First-principles data

Crystal & Space group & Case & experimental value & Functional & Remark & Hole mass (harmonic mean over directions) [m_e] \\
\hline
KO$_6$Sn$_2$Y & Amm2, #38 & - & - & r²SCAN & - & 1.627 \\
LiZnP & F-43m & +2.25% uniaxial strain along [110] & - & WC & - & 0.219 \\
ordered In$_{0.75}$Ga$_{0.25}$Se & P3m1, #156 & - & - & PBE+D3(BJ) & - & 0.118 \\
2H-CSi & - & - & CSi (6H, P63mc): hole mass = 1 m_e & GFN1-xTB (tight binding) & - & 1.056 \\
GeTiO3 & Pm-3m & - & - & TASK & doubtful & 1.621 \\
BiI$_3$ & - & free-standing 2D crystal & - & LDA & - & 1.431 \\
ordered MgGe$_{0.5}$Sn$_{0.5}$O$_3$ & Cc, #9 & +1.5% biaxial strain in the (100) plane & - & r²SCAN & doubtful & 5.391 \\
NaBiPb2O6 & P4mm & on the lattice of NaBiZr2O6 & - & r²SCAN & doubtful & 4.570 \\
ScInGa2S6 & R3 & - & - & WC & - & 0.895 \\
Br$_6$GeK$_2$ & P2$_1$/c, #14 & - & - & PBE+D3(BJ) & doubtful & 1.533 \\
HgTe & P3221 & - & HgTe (F-43m): hole mass = 0.5 m_e & r²SCAN & - & 0.951 \\
ordered CuGa$_{0.5}$Al$_{0.5}$O$_2$ & P$\bar{3}$m1, #164 & - & - & RPBE & doubtful & 2.104 \\
Al$_3$As$_2$Ga$_3$Sb$_4$ & Cm, #8 & -2.4% biaxial strain in the (100) plane & - & MS2 & - & 0.202 \\
F$_{12}$GaRb$_4$V & P$\bar{3}$m1, #164 & - & - & PBEsol & doubtful & 6.411 \\
ZrSi2O6 & C2 & - & - & PBEsol & - & 3.810 \\
Co$_3$Li$_2$O$_8$V & R3m, #160 & - & - & PBE & doubtful & 5.225 \\